DFT results

Compound; Symmetry; Method; Result
monoclinic CaV₂O₄; #14; r2SCAN+U shifted to the HSE06 gap; "n(0) 2.16; ε_inf 4.65; index of refraction at 589 nm 2.25; optical birefringence (λ → ∞) 0.101; Δn(589 nm) 0.141; Abbe number Vd 12"
cubic ScZrNiIr; #216; r2SCAN; "intraband plasma frequency 3.60 eV; rms Fermi velocity ⟨v_F²⟩^(1/2) 3.35 ×10⁵ m/s; ρλ 13.7 ×10⁻¹⁶ Ω m²"
monoclinic C₁₆H₁₄N₂OS; #4; r2SCAN+rVV10; K0 12 GPa
tetragonal ordered SnAs₀.₈P₀.₂; #139; r2SCAN; "average volume of tin atoms by Bader partitioning 21.4 Å³; average volume of arsenic atoms by Bader partitioning 25.4 Å³; average volume of phosphorus atoms by Bader partitioning 24.5 Å³"
tetragonal Ba₈Sb₄H₂O; #139; r2SCAN+rVV10; CBM effective mass 0.28 m0
trigonal BaPtAsO₆; #149; r2SCAN; "per-atom electron population of the occupied Ba(5p) states 5.9; barycentre of the filled part of the Ba 5p band referenced to the Fermi energy -10.96 eV; per-atom electron population of the occupied Pt(5d) states 7.4; barycentre of the filled part of the Pt 5d band referenced to the Fermi energy -4.37 eV; per-atom electron population of the occupied As(4s) states 0.7; barycentre of the filled part of the As 4s band referenced to the Fermi energy -9.52 eV"
tetragonal CrTiSbO₆; #102; r2SCAN+U; mean Cr spin magnetic moment including the spin polarization it induces 3 Bohr magnetons
CaNiPaS4; P21/m; r2SCAN; enthalpy of formation -1.61 eV atom⁻¹
YNi5B2; Immm; r2SCAN; "Y 4d projected DOS at the Fermi level (states/eV per Y atom) 0.56; Ni 3d projected DOS at the Fermi level (states/eV per Ni atom) 0.47; B 2p projected DOS at the Fermi level (states/eV per B atom) 0.31"
triclinic C₁₆H₁₅BrCl₃NO₂; #2; r2SCAN+rVV10; "effective hole mass 20° away from the [011̄] direction 26 m0; effective hole mass 9° away from the [11̄1̄] direction 39 m0"
triclinic CaCm(PO₄)₂; #2; r2SCAN; computed VBM-to-CBM gap of the insulating spin channel 4.23 eV
orthorhombic Zr₃Ir₂CuZnAl₂; #38; r2SCAN; "C11 176 GPa; C12 144 GPa; C13 146 GPa; C22 245 GPa; C23 91.3 GPa; C33 246 GPa"